Computed values

| formula | space group | case | functional | mean distance to the closest neighbouring atom [Å] | film thickness (nucleus to nucleus) [Å] | min. internuclear distance [Å] |
|---|---|---|---|---|---|---|
| Ir2Nb2Mg | P4/mbm | (100) surface plane, 7.6 Å film | r2SCAN | 2.674 | 6.222 | 2.609 |